First-principles data

a-In-Zn-O (cation ratio In:Zn = 1:5), Zn atom (bonded to 4 O; 3.43 Å from the defect) at an O vacancy holding one H (charge +1; as H on metal; the missing O was bonded to 1 In and 3 Zn; nearest metals Zn at 2.0 Å, Zn at 2.2 Å, In at 2.6 Å, Zn at 2.7 Å and Zn at 3.2 Å) by DFT (r2SCAN) (remark: not checked against measurements; a learned potential made the glass; without the cell's charged background, about 0.2 eV higher per unit of positive charge; with the core hole its sign may differ) -> initial-state Zn 1s binding-energy shift (relative to its element's mean in the defect-free film) -0.17 eV, initial-state Zn 1s binding-energy shift (relative to the same atom without the defect) 0.00 eV